Computed values

PBEsol on HSE06 geometries gives Co$_{\mathrm{Si}}$ in sinoite (disilicon dinitride oxide) (charge -2, spin 3/2, about C1 symmetry, nucleus: Co with 1 O at 1.87 Å and 3 N at 1.95 to 1.96 Å, part of the defect and with the most spin) a N↑ − N↓ in the atom's Voronoi cell of 2.454 electrons. HSE06 predicts that a N$_{\mathrm{O}}$-Y$_{\mathrm{La}}$ pair in hexagonal lanthanum(III) oxide (charge 0, spin 1/2, on the O site with 6 La at a mean 2.73 Å, about Cs symmetry, nucleus: Y with 6 O at 2.24 to 2.73 Å and 1 N at 2.69 Å, part of the defect, 2.69 Å from the atom with the most spin) has a N↑ − N↓ in the atom's Voronoi cell of -0.002 electrons, an integrated s spin density inside the atomic PAW sphere of -0.001 electrons, a l = 1 component of the spin population in the atom's PAW sphere of -0.001 electrons, an atomic d spin population ρ$_{d}$ (PAW sphere) of -0.002 electrons and a f-projected spin magnetization within the atom's PAW sphere of 0.001 electrons.